DFT results

In6MgLa (P4/mmm) | DFT-r2SCAN | states at the Fermi level per eV per atom of its element (La 5d) 1.02 | states at the Fermi level per eV per atom of its element (La 4f) 0.13 | states at the Fermi level per eV per atom of its element (In 5s) 0.12 | states at the Fermi level per eV per atom of its element (In 5p) 0.42
ZnAg2La (Cmcm) | DFT-r2SCAN | states at the Fermi level per eV per atom of its element (La 5d) 1.38 | states at the Fermi level per eV per atom of its element (La 4f) 0.15 | states at the Fermi level per eV per atom of its element (Ag 4d) 0.049 | states at the Fermi level per eV per atom of its element (Zn 3d) 0.011
ZrRhIr2 (P4/mmm) | DFT-r2SCAN | states at the Fermi level per eV per atom of its element (Zr 4d) 0.38 | states at the Fermi level per eV per atom of its element (Rh 4d) 0.55 | states at the Fermi level per eV per atom of its element (Ir 5d) 0.63
YScPt2 (Amm2) | DFT-r2SCAN | states at the Fermi level per eV per atom of its element (Y 4d) 0.74 | states at the Fermi level per eV per atom of its element (Sc 3d) 0.98 | states at the Fermi level per eV per atom of its element (Pt 5d) 0.13
Co12Ca2As7 (P-6) | DFT-r2SCAN | states at the Fermi level per eV per atom of its element (Ca 3d) 0.12 | states at the Fermi level per eV per atom of its element (Co 3d) 0.34 | states at the Fermi level per eV per atom of its element (As 4s) 0.015 | states at the Fermi level per eV per atom of its element (As 4p) 0.10
Ag3Te2 (P4mm) | r2SCAN+rVV10 | states at the Fermi level per eV per atom of its element (Ag 4d) 0.12 | states at the Fermi level per eV per atom of its element (Te 5s) 0.009 | states at the Fermi level per eV per atom of its element (Te 5p) 0.84
AuNa2Sb2 (C2/m) | r2SCAN+rVV10 | states at the Fermi level per eV per atom of its element (Au 5d) 0.14 | states at the Fermi level per eV per atom of its element (Sb 5s) 0.020 | states at the Fermi level per eV per atom of its element (Sb 5p) 0.56
Ga2Fe2La2C (C2/m) | DFT-r2SCAN | states at the Fermi level per eV per atom of its element (La 5d) 0.18 | states at the Fermi level per eV per atom of its element (La 4f) 0.030 | states at the Fermi level per eV per atom of its element (Fe 3d) 0.41 | states at the Fermi level per eV per atom of its element (Ga 4s) 0.007 | states at the Fermi level per eV per atom of its element (Ga 4p) 0.18 | states at the Fermi level per eV per atom of its element (C 2p) 0.035
ZrLaSe3 (Cmcm) | r2SCAN+rVV10 | states at the Fermi level per eV per atom of its element (La 5d) 0.22 | states at the Fermi level per eV per atom of its element (La 4f) 0.12 | states at the Fermi level per eV per atom of its element (Zr 4d) 1.11 | states at the Fermi level per eV per atom of its element (Se 4p) 0.052
Zn2CuIr (Pmmn) | DFT-r2SCAN | states at the Fermi level per eV per atom of its element (Ir 5d) 0.37 | states at the Fermi level per eV per atom of its element (Cu 3d) 0.081 | states at the Fermi level per eV per atom of its element (Zn 3d) 0.010
Ga2Co21B6 (Fm-3m) | DFT-r2SCAN | states at the Fermi level per eV per atom of its element (Co 3d) 1.08 | states at the Fermi level per eV per atom of its element (Ga 4s) 0.054 | states at the Fermi level per eV per atom of its element (Ga 4p) 0.21 | states at the Fermi level per eV per atom of its element (B 2p) 0.20
Ni7Y3Si2 (R-3m) | DFT-r2SCAN | states at the Fermi level per eV per atom of its element (Y 4d) 0.55 | states at the Fermi level per eV per atom of its element (Ni 3d) 0.68 | states at the Fermi level per eV per atom of its element (Si 3p) 0.37
Cr4InCuTe8 (F-43m) | r2SCAN+rVV10 | states at the Fermi level per eV per atom of its element (Cu 3d) 0.041 | states at the Fermi level per eV per atom of its element (In 5s) 0.028 | states at the Fermi level per eV per atom of its element (In 5p) 0.015 | states at the Fermi level per eV per atom of its element (Cr 3d) 0.029 | states at the Fermi level per eV per atom of its element (Te 5s) 0.003 | states at the Fermi level per eV per atom of its element (Te 5p) 0.070
CoCrV2 (P4/mmm) | DFT-r2SCAN | states at the Fermi level per eV per atom of its element (V 3d) 0.86 | states at the Fermi level per eV per atom of its element (Cr 3d) 0.53 | states at the Fermi level per eV per atom of its element (Co 3d) 0.41
SnTi4N2Se (P-6m2) | DFT-r2SCAN | states at the Fermi level per eV per atom of its element (Ti 3d) 0.89 | states at the Fermi level per eV per atom of its element (Sn 5s) 0.036 | states at the Fermi level per eV per atom of its element (Sn 5p) 0.23 | states at the Fermi level per eV per atom of its element (N 2p) 0.059 | states at the Fermi level per eV per atom of its element (Se 4p) 0.11
Pt2Pd7Ba3 (R-3m) | DFT-r2SCAN | states at the Fermi level per eV per atom of its element (Ba 5d) 0.11 | states at the Fermi level per eV per atom of its element (Pd 4d) 0.64 | states at the Fermi level per eV per atom of its element (Pt 5d) 1.30
Zr8C3ON4 (R-3m) | DFT-r2SCAN | states at the Fermi level per eV per atom of its element (Zr 4d) 0.42 | states at the Fermi level per eV per atom of its element (C 2p) 0.096 | states at the Fermi level per eV per atom of its element (O 2p) 0.082 | states at the Fermi level per eV per atom of its element (N 2p) 0.099
AuAgCa2 (Amm2) | DFT-r2SCAN | states at the Fermi level per eV per atom of its element (Ca 3d) 0.57 | states at the Fermi level per eV per atom of its element (Ag 4d) 0.031 | states at the Fermi level per eV per atom of its element (Au 5d) 0.044
La12Si5Bi (Immm) | DFT-r2SCAN | states at the Fermi level per eV per atom of its element (La 5d) 0.81 | states at the Fermi level per eV per atom of its element (La 4f) 0.074 | states at the Fermi level per eV per atom of its element (Si 3p) 0.11 | states at the Fermi level per eV per atom of its element (Bi 6s) 0.012 | states at the Fermi level per eV per atom of its element (Bi 6p) 0.060
NiZr3 (Pnma) | DFT-r2SCAN | states at the Fermi level per eV per atom of its element (Zr 4d) 0.77 | states at the Fermi level per eV per atom of its element (Ni 3d) 0.30
Al2NiTm (Cmcm) | DFT-r2SCAN | states at the Fermi level per eV per atom of its element (Tm 5d) 0.59 | states at the Fermi level per eV per atom of its element (Ni 3d) 0.25 | states at the Fermi level per eV per atom of its element (Al 3p) 0.26
ZnRhNiMg (F-43m) | DFT-r2SCAN | states at the Fermi level per eV per atom of its element (Ni 3d) 0.67 | states at the Fermi level per eV per atom of its element (Rh 4d) 0.55 | states at the Fermi level per eV per atom of its element (Zn 3d) 0.012
Al7Cu2La2Ca (R-3m) | DFT-r2SCAN | states at the Fermi level per eV per atom of its element (Ca 3d) 0.31 | states at the Fermi level per eV per atom of its element (La 5d) 0.76 | states at the Fermi level per eV per atom of its element (La 4f) 0.082 | states at the Fermi level per eV per atom of its element (Cu 3d) 0.067 | states at the Fermi level per eV per atom of its element (Al 3p) 0.29
MnCaSr2O6 (Pm) | r2SCAN+U | states at the Fermi level per eV per atom of its element (Sr 4d) 0.058 | states at the Fermi level per eV per atom of its element (Ca 3d) 0.039 | states at the Fermi level per eV per atom of its element (Mn 3d) 0.29 | states at the Fermi level per eV per atom of its element (O 2p) 0.63
PuThBr5 (P2_1/m) | r2SCAN+rVV10 | states at the Fermi level per eV per atom of its element (Th 6d) 0.18 | states at the Fermi level per eV per atom of its element (Th 5f) 0.48 | states at the Fermi level per eV per atom of its element (Pu 6d) 0.19 | states at the Fermi level per eV per atom of its element (Pu 5f) 2.59 | states at the Fermi level per eV per atom of its element (Br 4p) 0.021
Ta4N5 (I4/m) | DFT-r2SCAN | states at the Fermi level per eV per atom of its element (Ta 5d) 0.27 | states at the Fermi level per eV per atom of its element (N 2p) 0.066
BiSn2Pt9 (P4/mmm) | DFT-r2SCAN | states at the Fermi level per eV per atom of its element (Pt 5d) 0.26 | states at the Fermi level per eV per atom of its element (Sn 5s) 0.017 | states at the Fermi level per eV per atom of its element (Sn 5p) 0.18 | states at the Fermi level per eV per atom of its element (Bi 6s) 0.10 | states at the Fermi level per eV per atom of its element (Bi 6p) 0.43
IrRhTiHf (F-43m) | DFT-r2SCAN | states at the Fermi level per eV per atom of its element (Hf 5d) 0.60 | states at the Fermi level per eV per atom of its element (Ti 3d) 1.53 | states at the Fermi level per eV per atom of its element (Rh 4d) 1.00 | states at the Fermi level per eV per atom of its element (Ir 5d) 0.57
Pd4LaCa (F-43m) | DFT-r2SCAN | states at the Fermi level per eV per atom of its element (Ca 3d) 0.21 | states at the Fermi level per eV per atom of its element (La 5d) 0.85 | states at the Fermi level per eV per atom of its element (La 4f) 0.058 | states at the Fermi level per eV per atom of its element (Pd 4d) 0.33
Ru3Mo2V4 (P-3m1) | DFT-r2SCAN | states at the Fermi level per eV per atom of its element (V 3d) 0.76 | states at the Fermi level per eV per atom of its element (Mo 4d) 1.00 | states at the Fermi level per eV per atom of its element (Ru 4d) 1.05
BiSc6P2S3 (C2/m) | DFT-r2SCAN | states at the Fermi level per eV per atom of its element (Sc 3d) 0.64 | states at the Fermi level per eV per atom of its element (Bi 6s) 0.004 | states at the Fermi level per eV per atom of its element (Bi 6p) 0.16 | states at the Fermi level per eV per atom of its element (P 3p) 0.045 | states at the Fermi level per eV per atom of its element (S 3p) 0.057
Ba2RhCuN (P4/mmm) | r2SCAN+rVV10 | states at the Fermi level per eV per atom of its element (Ba 5d) 0.48 | states at the Fermi level per eV per atom of its element (Rh 4d) 0.42 | states at the Fermi level per eV per atom of its element (Cu 3d) 0.034 | states at the Fermi level per eV per atom of its element (N 2p) 0.24